First-principles data

| crystal | system | functional | remark | r_min at 1 eV [Å] | r_min at 3 eV [Å] | r_min at 10 eV [Å] | r_min at 30 eV [Å] | r_min at 100 eV [Å] | r_min at 300 eV [Å] |
|---|---|---|---|---|---|---|---|---|---|
| neutral Cu atom interacting with a neutral Pd atom in vacuum | head-on impact, CM-frame energies, lowest electronic state obtained | scalar-relativistic LDA | not checked against measurements | 1.734 | 1.656 | 1.500 | 1.304 | 1.057 | 0.828 |